Simulation summary

We ran LC-ωPBE-D3(BJ)/SMD//B3LYP-D4 on Ge–H bond cleavage in GeF3-H by HF in aqueous solution (3 further explicit waters, etchant at 1 mol/L, associative path) (remark: this method missed its lab check; ωB97M-V's barriers for Ge and SiGe are far above those from measured etch rates) and found that its Gibbs free energy barrier at 25 °C (largest rise from the reactants or any preceding minimum) is 88.4 kJ/mol and its decadic logarithm of the Eyring–Polanyi rate per bond in s⁻¹ at 25 °C with etchant at 1 mol dm⁻³ is -2.7.

We ran LC-ωPBE-D3(BJ)/SMD//B3LYP-D4 on the reaction of GeH3-OH with the HF2⁻ ion in water that breaks the Ge-O bond (3 further explicit waters, etchant at 1 mol/L, an alternative to the lowest path found, associative path) (remark: this method missed its lab check; rough, as a constrained structure stands in for a saddle) and found that its Gibbs free energy barrier at 25 °C (largest rise from the reactants or any preceding minimum) is 62.0 kJ/mol.

We ran LC-ωPBE-D3(BJ)/SMD//B3LYP-D4 on the aqueous cleavage of the Si-O bond of SiF3-OSO2OH (a cluster model of SiO2 in sulfuric acid) by H3PO4 (3 further explicit waters, etchant at 1 mol/L, an alternative to the lowest path found, associative path) (remark: this method missed its lab check) and found that its Gibbs free energy barrier at 25 °C (largest rise from the reactants or any preceding minimum) is 40.6 kJ/mol.

When the wet-etch step in which aqueous F⁻ breaks the Ge-Si bond of the SiGe cluster model GeH(SiH3)2-SiH3 (3 further explicit waters, etchant at 1 mol/L, direct path with no adduct) is calculated with r2SCAN-D4/SMD//B3LYP-D4 (remark: this method missed its lab check; ωB97M-V's barriers for Ge and SiGe are far above those from measured etch rates), the Gibbs free energy barrier at 25 °C (largest rise from the reactants or any preceding minimum) is 180.3 kJ/mol and the decadic logarithm of the Eyring–Polanyi rate per bond in s⁻¹ at 25 °C with etchant at 1 mol dm⁻³ is -18.8.

When the aqueous Y(OH)F(H2O)-OY(OH)2(H2O) + OH⁻ reaction (Y–O cleavage, Y2O3 cluster model) (3 further explicit waters, etchant at 1 mol/L, hydrolysis) is calculated with LC-ωPBE-D3(BJ)/SMD//B3LYP-D4 (remark: this method missed its lab check; the metal has fewer neighbors than in many solids, so may react far more easily than its film; the metal may hold too few waters; ωB97M-V's barriers on metals are below measured ones; forms with a further bridge, which can be much lower, were left out), the Gibbs free energy barrier at 25 °C (largest rise from the reactants or any preceding minimum) is 38.1 kJ/mol and the decadic logarithm of the Eyring–Polanyi rate per bond in s⁻¹ at 25 °C with etchant at 1 mol dm⁻³ is 6.1.

We ran PBE0-D3(BJ)/SMD//B3LYP-D4 on the aqueous cleavage of the Zn-O bond of Zn(OH)(H2O)2-OZn(OH)(H2O)2 (a cluster model of an oxide of In, Ga, Zn or Sn, such as IGZO or ITO) by HBr (3 further explicit waters, etchant at 1 mol/L, its parts already together, a path on which the metal first binds the new group) (remark: this method missed its lab check; the metal has fewer neighbors than in many solids, so may react far more easily than its film; the metal may hold too few waters; ωB97M-V's barriers on metals are below measured ones; forms with a further bridge, which can be much lower, were left out) and found that its Gibbs free energy barrier at 25 °C (largest rise from the reactants or any preceding minimum) is 39.3 kJ/mol and its log10 of the per-bond transition state theory rate in s⁻¹ at 25 °C with 1 M preformed etchant complex is 5.9.

We ran ωB97M-V/SMD//B3LYP-D4 on aqueous-phase Si–N bond scission via acidic hydrolysis with H3O⁺ at the Si(NH2)2-NH site of a Si(NH2)2NH(SiH2NH) ring cluster representing silicon nitride (3 further explicit waters, etchant at 1 mol/L, a second alternative to the lowest path found, associative path) (remark: this method missed its lab check; a structure keeps a stray imaginary mode; ωB97M-V's Si-N barriers are far below those from measured etch rates) and found that its Gibbs free energy barrier at 25 °C (largest rise from the reactants or any preceding minimum) is 14.9 kJ/mol.

When the aqueous Si(GeH3)(OH)2-GeH3 + HF + H3O⁺ reaction (Si–Ge cleavage, SiGe cluster model) (3 further explicit waters, etchant at 1 mol/L, its parts already together, associative path) is calculated with ωB97M-V/C-PCM//B3LYP-D4 (remark: this method missed its lab check; ωB97M-V's barriers for Ge and SiGe are far above those from measured etch rates), the Gibbs free energy barrier at 25 °C (largest rise from the reactants or any preceding minimum) is 94.5 kJ/mol and the log10 of the per-bond transition state theory rate in s⁻¹ at 25 °C with 1 M preformed etchant complex is -3.8.

When the aqueous oxidation of the Si-Si bond of Si(SiH3)(PH2)(OH)-SiH3 (a cluster model of silicon with phosphorus) by H2O2 (3 further explicit waters, etchant at 1 mol/L, an alternative to the lowest path found, multistep oxidation) is calculated with PBE0-D3(BJ)/SMD//B3LYP-D4 (remark: this method missed its lab check), the Gibbs free energy barrier at 25 °C (largest rise from the reactants or any preceding minimum) is 99.6 kJ/mol.

We ran r2SCAN-D4/SMD//B3LYP-D4 on the aqueous cleavage of the Si-O bond of SiF2-O in the ring SiF2O(SiH2O)4 (a cluster model of SiO2) by HF with H3O⁺ (3 further explicit waters, etchant at 1 mol/L, its parts already together, associative path) (remark: this method missed its lab check) and found that its Gibbs free energy barrier at 25 °C (largest rise from the reactants or any preceding minimum) is 51.0 kJ/mol and its log10 of the per-bond transition state theory rate in s⁻¹ at 25 °C with 1 M preformed etchant complex is 3.9.

We ran LC-ωPBE-D3(BJ)/SMD//B3LYP-D4 on the cleavage of the Ge–O bond by H2O2 (O–O bond retained) in water for the GeCl3-OGeH3 cluster model of GeO2 (3 further explicit waters, etchant at 1 mol/L, associative path) (remark: this method missed its lab check) and found that its Gibbs free energy barrier at 25 °C (largest rise from the reactants or any preceding minimum) is 66.5 kJ/mol and its decadic logarithm of the Eyring–Polanyi rate per bond in s⁻¹ at 25 °C with etchant at 1 mol dm⁻³ is 1.1.

When the aqueous cleavage of the Si-O bond of Si(CH3)-O at a corner of the cage Si4O6, whose other corners bear H (a cluster model of a low-k organosilicate) by HF (3 further explicit waters, etchant at 1 mol/L, associative path) is calculated with ωB97M-V/SMD//B3LYP-D4 (remark: this method missed its lab check), the Gibbs free energy barrier at 25 °C (largest rise from the reactants or any preceding minimum) is 58.6 kJ/mol, the decadic logarithm of the Eyring–Polanyi rate per bond in s⁻¹ at 25 °C with etchant at 1 mol dm⁻³ is 2.5 and the log_10 of the per-bond second-order Eyring rate constant (M⁻¹ s⁻¹) at 25 °C in the dilute limit is 2.5.

When the aqueous reaction of HF with B(OH)F-OSi(OH)3 (a model cluster for borosilicate glass) that breaks the B–O bond (3 further explicit waters, etchant at 1 mol/L, an alternative to the lowest path found, associative path) is calculated with DLPNO-CCSD(T)/CBS//B3LYP-D4 plus ωB97M-V/SMD solvation (remark: this method missed its lab check), the Gibbs free energy barrier at 25 °C (largest rise from the reactants or any preceding minimum) is 53.3 kJ/mol.

When the aqueous cleavage of the Si-O bond of Si(OH)F2-OH by OH⁻ (3 further explicit waters, etchant at 1 mol/L, an alternative to the lowest path found, associative path) is calculated with PBE0-D3(BJ)/SMD//B3LYP-D4 (remark: this method missed its lab check), the Gibbs free energy barrier at 25 °C (largest rise from the reactants or any preceding minimum) is 69.0 kJ/mol.

We ran LC-ωPBE-D3(BJ)/SMD//B3LYP-D4 on the aqueous reaction in which a water molecule, assisted by HF, cleaves the Si-F bond of Si(OH)3-F (3 further explicit waters, etchant at 1 mol/L, an alternative to the lowest path found, associative path) (remark: this method missed its lab check) and found that its Gibbs free energy barrier at 25 °C (largest rise from the reactants or any preceding minimum) is 79.6 kJ/mol.

When aqueous In-P scission with HF as the etching species (In(OH)2(H2O)-PH2 cluster for InP) (3 further explicit waters, etchant at 1 mol/L, an alternative to the lowest path found, a path on which the metal first binds the new group) is calculated with DLPNO-CCSD(T)/CBS//B3LYP-D4 plus ωB97M-V/SMD solvation (remark: this method missed its lab check; the metal has fewer neighbors than in many solids, so may react far more easily than its film; the metal may hold too few waters; ωB97M-V's barriers on metals are below measured ones), the Gibbs free energy barrier at 25 °C (largest rise from the reactants or any preceding minimum) is 96.1 kJ/mol.

We ran ωB97M-V/SMD//B3LYP-D4 on the aqueous cleavage of the Si-Si bond of SiH(OH)-SiH2 in the ring SiH(OH)(SiH2)3 (a cluster model of amorphous silicon) by water (3 further explicit waters, in pure water, direct path with no adduct) (remark: this method missed its lab check) and found that its Gibbs free energy barrier at 25 °C (largest rise from the reactants or any preceding minimum) is 63.0 kJ/mol and its log10(k_Eyring/s⁻¹) per bond at 25 °C in pure water is 1.8.

When the aqueous Si(CH2SiH3)(OH)2-NHSiH3 + OH⁻ reaction (Si–N cleavage, SiCN cluster model) (3 further explicit waters, etchant at 1 mol/L, associative path) is calculated with ωB97M-V/SMD//B3LYP-D4 (remark: this method missed its lab check; ωB97M-V's Si-N barriers are far below those from measured etch rates), the Gibbs free energy barrier at 25 °C (largest rise from the reactants or any preceding minimum) is 73.3 kJ/mol, the decadic logarithm of the Eyring–Polanyi rate per bond in s⁻¹ at 25 °C with etchant at 1 mol dm⁻³ is -0.1 and the log_10 of the per-bond second-order Eyring rate constant (M⁻¹ s⁻¹) at 25 °C in the dilute limit is 1.8.

When the aqueous cleavage of the Hf-O bond of Hf(OH)3-OHf(OH)3 (a cluster model of HfO2) by NH3 (3 further explicit waters, etchant at 1 mol/L, a path on which the metal first binds the new group) is calculated with r2SCAN-D4/SMD//B3LYP-D4 (remark: this method missed its lab check; the metal has fewer neighbors than in many solids, so may react far more easily than its film; the metal may hold too few waters; ωB97M-V's barriers on metals are below measured ones; forms with a further bridge, which can be much lower, were left out), the Gibbs free energy barrier at 25 °C (largest rise from the reactants or any preceding minimum) is 62.1 kJ/mol and the decadic logarithm of the Eyring–Polanyi rate per bond in s⁻¹ at 25 °C with etchant at 1 mol dm⁻³ is 1.9.

When the aqueous cleavage of the Si-P bond of SiH2(OH)-PH2 (a cluster model of phosphorus-doped silicon) by OH⁻ (3 further explicit waters, etchant at 1 mol/L, associative path) is calculated with DLPNO-CCSD(T)/CBS//B3LYP-D4 plus ωB97M-V/SMD solvation (remark: this method missed its lab check), the Gibbs free energy barrier at 25 °C (largest rise from the reactants or any preceding minimum) is 65.1 kJ/mol and the decadic logarithm of the Eyring–Polanyi rate per bond in s⁻¹ at 25 °C with etchant at 1 mol dm⁻³ is 1.4.

When the aqueous oxidation of the Ge-Si bond of GeH2(SiH3)-SiH3 (a cluster model of SiGe) by HO2⁻ (3 further explicit waters, etchant at 1 mol/L, multistep oxidation) is calculated with ωB97M-V/SMD//B3LYP-D4 (remark: this method missed its lab check; ωB97M-V's barriers for Ge and SiGe are far above those from measured etch rates), the Gibbs free energy barrier at 25 °C (largest rise from the reactants or any preceding minimum) is 44.2 kJ/mol, the decadic logarithm of the Eyring–Polanyi rate per bond in s⁻¹ at 25 °C with etchant at 1 mol dm⁻³ is 5.0 and the log_10 of the per-bond second-order Eyring rate constant (M⁻¹ s⁻¹) at 25 °C in the dilute limit is 5.0.

When the Si–Si cleavage step in silicon wet etching by aqueous HF2⁻ with NH4⁺ (cluster model SiH2(SiH3)-SiH3) (3 further explicit waters, etchant at 1 mol/L, its parts already together, an alternative to the lowest path found, direct path with no adduct) is calculated with DLPNO-CCSD(T)/CBS//B3LYP-D4 plus ωB97M-V/SMD solvation (remark: this method missed its lab check), the Gibbs free energy barrier at 25 °C (largest rise from the reactants or any preceding minimum) is 117.0 kJ/mol.

We ran ωB97M-V/SMD//B3LYP-D4 on aqueous Si-C hydrolysis of low-k OSG (cluster model Si(OSiH3)(OH)2-CH3) (3 further explicit waters, in pure water, associative path) (remark: this method missed its lab check; a lower path may exist) and found that its Gibbs free energy barrier at 25 °C (largest rise from the reactants or any preceding minimum) is 199.3 kJ/mol and its log10(k_Eyring/s⁻¹) per bond at 25 °C in pure water is -22.1.

When Si nitride Si-N bond cleavage by NH2O⁻ (Si(NH2)3-N(SiH3)2 cluster, aqueous phase) (3 further explicit waters, etchant at 1 mol/L, associative path) is calculated with ωB97M-V/C-PCM//B3LYP-D4 (remark: this method missed its lab check; ωB97M-V's Si-N barriers are far below those from measured etch rates), the Gibbs free energy barrier at 25 °C (largest rise from the reactants or any preceding minimum) is 102.4 kJ/mol and the decadic logarithm of the Eyring–Polanyi rate per bond in s⁻¹ at 25 °C with etchant at 1 mol dm⁻³ is -5.1.

When the aqueous cleavage of the Si-H bond of Si(OSiH3)(SiH3)(OH)-H (a cluster model of silicon with oxygen) by F⁻ (3 further explicit waters, etchant at 1 mol/L, associative path) is calculated with r2SCAN-D4/SMD//B3LYP-D4 (remark: this method missed its lab check), the Gibbs free energy barrier at 25 °C (largest rise from the reactants or any preceding minimum) is 47.6 kJ/mol and the decadic logarithm of the Eyring–Polanyi rate per bond in s⁻¹ at 25 °C with etchant at 1 mol dm⁻³ is 4.5.

When Ti–O bond cleavage in the titanium silicate cluster model Ti(OH)3–OSi(OH)3 by HF with H3O⁺ in aqueous solution (3 further explicit waters, etchant at 1 mol/L, its parts already together, a path on which the metal first binds the new group) is calculated with ωB97M-V/SMD//B3LYP-D4 (remark: this method missed its lab check; the metal has fewer neighbors than in many solids, so may react far more easily than its film; the metal may hold too few waters; ωB97M-V's barriers on metals are below measured ones; forms with a further bridge, which can be much lower, were left out), the Gibbs free energy barrier at 25 °C (largest rise from the reactants or any preceding minimum) is 32.5 kJ/mol and the log10 of the per-bond transition state theory rate in s⁻¹ at 25 °C with 1 M preformed etchant complex is 7.1.

When Si-N bond breaking by H2O (aqueous, Si3N4 cluster model Si(NHSiH3)2(NH2)-NH2) (3 further explicit waters, in pure water, an alternative to the lowest path found, associative path) is calculated with LC-ωPBE-D3(BJ)/SMD//B3LYP-D4 (remark: this method missed its lab check; ωB97M-V's Si-N barriers are far below those from measured etch rates), the Gibbs free energy barrier at 25 °C (largest rise from the reactants or any preceding minimum) is 77.0 kJ/mol.

We ran ωB97M-V/SMD//B3LYP-D4 on aqueous In-O scission with HCl as the etching species (In(OH)F(H2O)-OIn(OH)2(H2O) cluster for In2O3) (3 further explicit waters, etchant at 1 mol/L, its parts already together, an alternative to the lowest path found, a path on which the metal first binds the new group) (remark: this method missed its lab check; the metal has fewer neighbors than in many solids, so may react far more easily than its film; the metal may hold too few waters; ωB97M-V's barriers on metals are below measured ones; forms with a further bridge, which can be much lower, were left out) and found that its Gibbs free energy barrier at 25 °C (largest rise from the reactants or any preceding minimum) is 48.0 kJ/mol.

When the aqueous cleavage of the Si-Si bond of Si(SiH3)2(OH)-SiH3 (a cluster model of silicon) by OH⁻ (3 further explicit waters, etchant at 1 mol/L, associative path) is calculated with ωB97M-V/C-PCM//B3LYP-D4 (remark: this method missed its lab check), the Gibbs free energy barrier at 25 °C (largest rise from the reactants or any preceding minimum) is 52.5 kJ/mol and the decadic logarithm of the Eyring–Polanyi rate per bond in s⁻¹ at 25 °C with etchant at 1 mol dm⁻³ is 3.6.

When the aqueous cleavage of the Hf-N bond of Hf(NH2)3-NHHf(NH2)3 (a cluster model of a nitrogen-rich nitride of Hf) by acid hydrolysis with H3O⁺ (3 further explicit waters, etchant at 1 mol/L, hydrolysis) is calculated with ωB97M-V/C-PCM//B3LYP-D4 (remark: this method missed its lab check; the metal has fewer neighbors than in many solids, so may react far more easily than its film; the metal may hold too few waters; ωB97M-V's barriers on metals are below measured ones; forms with a further bridge, which can be much lower, were left out), the Gibbs free energy barrier at 25 °C (largest rise from the reactants or any preceding minimum) is 33.8 kJ/mol and the decadic logarithm of the Eyring–Polanyi rate per bond in s⁻¹ at 25 °C with etchant at 1 mol dm⁻³ is 6.9.

When HF2⁻ attack in aqueous solution that breaks the Si–Si bond of SiH-Si below the dimer of a nine-atom Si(100) cluster passivated with hydrogen (3 further explicit waters, etchant at 1 mol/L, direct path with no adduct) is calculated with ωB97M-V/C-PCM//B3LYP-D4 (remark: this method missed its lab check; a lower path may exist), the Gibbs free energy barrier at 25 °C (largest rise from the reactants or any preceding minimum) is 115.7 kJ/mol and the decadic logarithm of the Eyring–Polanyi rate per bond in s⁻¹ at 25 °C with etchant at 1 mol dm⁻³ is -7.5.

When the scission of the Al-N bond in [Al(OH)3-NH2]⁻ (a model cluster for AlN in alkaline media) by OH⁻ in aqueous solution (3 further explicit waters, etchant at 1 mol/L, hydrolysis) is calculated with ωB97M-V/SMD//B3LYP-D4 (remark: this method missed its lab check; continuum solvation is poor at so high a charge; the metal has fewer neighbors than in many solids, so may react far more easily than its film; the metal may hold too few waters; ωB97M-V's barriers on metals are below measured ones), the Gibbs free energy barrier at 25 °C (largest rise from the reactants or any preceding minimum) is 6.4 kJ/mol and the decadic logarithm of the Eyring–Polanyi rate per bond in s⁻¹ at 25 °C with etchant at 1 mol dm⁻³ is 11.7.